compound & space group & system & method & remark & ballistic electrical conductance per unit width with a rigid -0.2 eV shift of the Fermi level [G₀/nm] & ballistic electrical conductance per unit width with a rigid -0.1 eV shift of the Fermi level [G₀/nm] & ballistic electrical conductance per unit width with a rigid +0.1 eV shift of the Fermi level [G₀/nm] & ballistic electrical conductance per unit width with a rigid +0.2 eV shift of the Fermi level [G₀/nm] \\
\hline
cubic NiSi₂ & Fm3̄m & freestanding 0.31-nm-thick (111)-oriented thin film, atomic layers: 3, termination: Si on Ni (both faces), unrelaxed first interlayer spacing: 0.78 Å, temperature: 300 K, current direction: [12̄1] & PBEsol on rescaled r²SCAN geometries & not checked against measurements & 2.91 & 3.62 & 4.36 & 4.51 \\